| crystal | space group | system | measured | functional | remark | result |
|---|---|---|---|---|---|---|
| (100)-oriented Ca4(CN2)N2 surface | Pnma | - | - | r2SCAN | - | ΔE_ads of undissociated CH4 at the r²SCAN level -0.16 eV |
| La2Al2O | Fd-3m | - | - | r2SCAN | - | E_form -1.50 eV per atom |
| SrIn2S4 | Cccm | - | - | the study of doping limits (r²SCAN, against HSE06's band edges) | - | Fermi-level limit for hole doping, measured upward from the top of the valence band 0.75 eV |
| (001)-oriented NaPd8Se4Br8 surface | P-4m2 | slab: large | - | RPBE | relaxed again to a volume 11% larger than its try's | H2O adsorption energy (RPBE) -0.43 eV |
| TlPb3HfNb3O13 | R3 | - | - | r2SCAN | - | E_compound − E_competing phases -22 meV per atom |
| B3 aluminium antimonide | - | - | density = 4.28 g/cm³, cohesive energy = 160 kcal/mol | r²SCAN+rVV10 | - | crystallographic density Dx 4.23 g/cm^3; E_compound − E_competing phases -238 meV per atom; energy of cohesion 3.51 eV per atom |
| Nd3BeAlS7 | P63mc | - | - | r2SCAN | - | crystallographic density Dx 4.34 g/cm^3 |
| HfNbSi2SbS | P4/nmm | - | - | r2SCAN | - | E_form -0.84 eV per atom |